First-principles data

With r²SCAN, we obtain for a film with its surfaces parallel to the (001) planes of calcium monosilicide (CaSi) (about 10 Å thick, with barium in place of the outermost calcium) a work function of 2.1 eV. Calculations on the point defect N_C in monoclinic calcium carbide-II (substituted fraction x = 1/16) with r2SCAN+rVV10 (remark: doubtful: it includes the strain energy of another functional's geometry) yield a ΔE_sub of -1.4 eV. With GGA-PBE, we obtain for the (100) surface plane of VWN2 (space group Imm2, orthorhombic) (4.2 Å thick film) a ⟨dNN⟩ of 2.024 angstrom, a film thickness measured between the outermost atomic centers of 2.671 angstrom and a separation of the closest pair of atoms of 1.988 angstrom. Calculations on the (001) surface plane of MnNi2Ge2 (space group Cmcm, orthorhombic) (14.4 Å thick film) with DFT-LDA (remark: doubtful) yield a surface energy γ of 0.9 J/m^2. Calculations on W3Ge2Si4 (space group C2/m, monoclinic) with SCAN yield a near-Fermi-level density of states (DOS, window half-width ≈ 0.4 eV) of 0.126 states/eV per atom. Calculations on rock-salt scandium nitride (space group Fm-3m, cubic) with GGA-PBE yield a longitudinal sound velocity vl (polycrystalline) of 9.753 km s⁻¹, an isotropic aggregate VS of 6.033 km s⁻¹ and a ΘD (elastic) of 878.2 K. In the lab, ScN (Fm-3m) shows a Debye temperature of 721 K. With GGA-PBEsol, we obtain for the (010) surface plane of monoclinic gallium(III) sulfide (space group Cc, monoclinic) (9.6 Å thick film) a surface energy γ of 0.5 J/m^2. With HSE06@PBE, we obtain for the (010) surface of Cd3SSeTe (space group Imm2) (6.6 Å film) an E_vac − E_CBM of 4.0 eV. Calculations on a two-dimensional (2D) nanosheet of Ge2TeSe with GGA-PBE yield a formation energy from the elements of -0.1 eV atom⁻¹. Calculations on the point defect Ag_Cd in MgCdZn2O4 (space group Amm2, orthorhombic) (substituted fraction x = 1/4) with HSE06@PBE (remark: doubtful) yield a computed widest DOS gap near the Fermi level EF of 1.270 eV. With GGA-PBEsol, we obtain for the point defect Sb_Zr in BaSrHfZrO6 (space group P4/mmm, tetragonal) (substituted fraction x = 1/4) a cell parameter a of 4.146 angstrom, a lattice constant c of 16.61 angstrom, an average distance from the impurity site to the 6 nearest atoms of 2.104 angstrom and an atomic volume change ΔΩ/Ω0 of 0.373 %. Calculations on ZnGeO2 (space group Pm, monoclinic) with GGA-PBEsol (remark: doubtful) yield a directionally averaged hole effective mass (harmonic mean) of 3.030 mₑ.